r²SCAN predicts that hexagonal NSbSc₂ (P6₃/mmc) has a formation energy from the elements of -1.41 eV per atom. r²SCAN gives tetragonal MgCu₃Zn₂ intermetallic (P4/mmm) a magnetic moment of 0.00 Bohr magnetons per atom. r²SCAN gives the (120) surface of Zr6ON2 (Pnnm) a surface energy σ of 1.82 J/m2. r²SCAN predicts that cubic CdSc₂O₄ (cadmium scandium oxide) (Fd3̄m) has a volumetric mass density of 4.86 g cm⁻³, a decomposition energy ΔEd (compound minus competing phases) of 1 meV/atom and a crystal binding energy relative to isolated atoms of 6.03 eV per atom. a photodiode's simulation (drift-diffusion, with HSE06's gap and AMSET on r²SCAN's bands) predicts that monoclinic SSe₈ (C2) (wavelength: 580, thickness: 500, diameter: 5, bias: 0, gap: HSE06, bands: semilocal) has a QE at 580 nm of 99 % and a photocurrent density at saturation of 5733.2 A/cm². r²SCAN+rVV10 gives trigonal KAu₁₁Ga₂₀ intermetallic (P3̄m1) a max. eigenvalue of the ωp tensor of 5.91 eV and a difference between the maximum and minimum plasma frequencies of 5.03 eV. r²SCAN gives trigonal B₂C₂OTi₄ (P3̄m1) a cell volume per atom of 9.6 Å^3/atom. rev-vdW-DF2 predicts that rhombohedral zirconium(IV) selenide (ZrSe₂) (R3̄m) has a formation energy from the elements of -1.35 eV per atom. r²SCAN+rVV10 predicts that CsCuSe4 (P212121) has a magnetic moment of 0.00 Bohr magnetons per atom. DD-r²SCANH with spin-orbit coupling predicts that rhombohedral GaPSZn (R3m) has a difference between the lowest direct and fundamental band gaps (E_dir − Eg) in DD-r2SCANH of 0.13 eV. r²SCAN, from the Fermi surface predicts that hexagonal PaTcGe (protactinium technetium germanide) (P6̄2m) has an average plasma frequency of 2.47 eV. r²SCAN+rVV10 predicts that rhombohedral Ge₇S₃Sn₆Te₁₀ (R3) has a theoretical E_gap of 0.63 eV. r²SCAN predicts that rhombohedral PtTe (platinum telluride) (R3̄m) has a formation energy from the elements of -0.19 eV per atom. r²SCAN predicts that Hg3CdO4 (I-42m) has a magnetic moment of 0.00 Bohr magnetons per atom. r²SCAN+rVV10 gives hexagonal Os₃AgB₂ (osmium silver boride) (P6̄m2) a shear modulus G of 123 GPa and a Young modulus of 322 GPa. a learned potential, on a structure that the potential relaxed and DFT didn't gives rhombohedral BiF₃InO₃Rb₂ (R3m) a volume of the MLFF-optimized structure without DFT optimization of 16.43 Å^3/atom, a MLIP formation energy (MLIP-relaxed structure, no DFT relaxation) of -2.019 eV per atom and an energy relative to competing phases from a machine-learning potential, on a geometry optimized with the potential but not with DFT of 170 meV/atom. r²SCAN gives cubic NiRh₃Si₈ (nickel rhodium silicide) (Pm3̄m) a magnetic moment of 0.00 Bohr magnetons per atom. Boltzmann equation in the hybrid HSE06 predicts that cubic BeCo₂O₄ (beryllium cobalt oxide) (Fd3̄m) (temperature: 300) has a direction-averaged lattice thermal conductivity κ_lat at room temperature from the HSE06 phonon BTE of 75.62 W/m-K, a smallest principal value of the lattice thermal conductivity tensor at room temperature (HSE06) of 75.6 W/m-K, a lattice thermal conductivity anisotropy ratio κ_max/κ_min at room temperature (BTE, HSE06) of 1.00, a mode-averaged relative phonon linewidth ⟨Γ/ω⟩ (HSE06 + BTE, 300 K) of 0.23 % and a fractional contribution of the wave-like channel to κph at room temperature (BTE, HSE06 force constants) of 0.55 %. r²SCAN+U gives PbFe2O4 (P21) a formation energy from the elements of -1.54 eV per atom. r²SCAN predicts that tetragonal NbMn₂Co₄Al intermetallic (P4/mmm) has a volumetric mass density of 7.82 g cm⁻³, a decomposition energy ΔEd (compound minus competing phases) of 24 meV/atom, a crystal binding energy relative to isolated atoms of 4.72 eV per atom and a total density of states (TDOS) at EF of 0.25 per eV per atom. PBE0 predicts that tetragonal BaGa₄Nb₄O₂₄Sr₇ (P4̄) has a magnetic moment of 0.00 Bohr magnetons per atom. r²SCAN+rVV10 predicts that Be2SiAs2Te (I-4m2) has a volumetric mass density of 4.51 g cm⁻³, a decomposition energy ΔEd (compound minus competing phases) of 17 meV/atom and a crystal binding energy relative to isolated atoms of 3.87 eV per atom. r²SCAN+rVV10 gives orthorhombic Cl₂FIn (Immm) a shear modulus G of 20 GPa and a Young modulus of 49 GPa. r²SCAN+rVV10 predicts that orthorhombic K₂Cu₃Se₃ (potassium copper selenide) (Cmc2₁) has a compression modulus of 34 GPa.